Calculated properties

According to r²SCAN+rVV10, a Cl atom (bonded to Mo; one of 2 alike) of intact adsorbed MoOCl4 on Ir(111), with a quarter layer of O in fcc hollows (2×2) (coverage 0.98 per nm²) (remark: at best metastable, as a reacted form is lower) has a Cl-Mo bond distance of 2.31 Å and a vertical offset Δz from the highest non-H atom of the pre-adsorption surface of 2.5 Å.